Simulation summary

With r2SCAN meta-GGA, we obtain for LaPdGe (Pnma) a ΔEf of -1.02 eV/atom. With DFT (PBEsol), we obtain for Th2ZrIr3Sn3 (Amm2) a net magnetization of 0.00 μB/atom.